Simulation summary

## cubic WSTe (#216)
HSE06 results
remark: doubtful: the cell's symmetry or starting geometry may have kept it from a lower structure
density of states within about 0.4 eV of the Fermi level: 0.545 states/eV per atom